Simulation summary

When gaseous ZnEt2(thf) (name: diethyl(tetrahydrofuran)zinc) is calculated with G0W0@ωB97X-D3(BJ)//ωB97X-D3(BJ) (remark: not checked against measurements), the IE of occupied level 26, numbered from the top with degenerate levels merged is 25.3 eV and the IE of occupied level 27, numbered from the top with degenerate levels merged is 32.4 eV.